DFT results

With DFT-HSE06, we obtain for substitutional Pt on the Ga site (Pt_{Ga}) in cubic gallium arsenide (charge +1, spin 1, about Cs symmetry, nucleus: As with 1 Pt at 2.43 Å and 3 Ga at 2.46 to 2.50 Å, 2.43 Å from the atom with the most spin, mean of 2 alike) (remark: the ground state is unsure; sensitive to the k-mesh) an eQV_zz/h at the ⁷⁵As nucleus of 55.0 MHz, a ηQ of 0.22, a ∫(ρ↑ − ρ↓) dV over the atom's Voronoi cell of 0.195 electrons, a site-projected net spin of s character (PAW sphere) of 0.005 electrons, a spin-up minus spin-down p occupation in the atom's PAW sphere of 0.093 electrons and an integrated d spin density inside the atomic PAW sphere of 0.003 electrons.